Computed values

compound & functional & result \\
\hline
Pt(111)/Hf(10-11) interface, lattice match 3 & r2SCAN+rVV10 & interface separation energy 6.01 J m⁻²; d_min (film–substrate) 2.51 Å; Φ(Pt) − Φ(Hf) 1.84 eV \\
Ni(001)/Hf-terminated orthorhombic perovskite-type SrHfO3(101) & r2SCAN+rVV10 & interfacial distance 2.02 Å \\